Simulation summary

With HSE06 ΔSCF on r2SCAN+rVV10 geometries, we obtain for an N atom (in a molecule with no bond to the surface; bonded to H, C and N; donating an H bond to O) of intact adsorbed 1,2,4-triazole on SiO2(101) (α-cristobalite, single SiOH: 4.9 nm⁻²) (areal coverage of 0.61 per square nanometer) (remark: not checked against measurements) a core-level N 1s binding-energy shift (relative to N bonded to H, C and N in gaseous triazole) of -0.06 eV.